Calculated properties

With ωB97X-D3(BJ), we obtain for gaseous WF3(NH2)⁺ (doublet, cation of: amidotrifluorotungsten) a Hirshfeld spin population of the amido group of 0.04.
With ωB97X-D3(BJ), we obtain for gaseous MoF3(NH2)⁺ (doublet, cation of: amidotrifluoromolybdenum) a Hirshfeld spin population of the amido group of 0.01.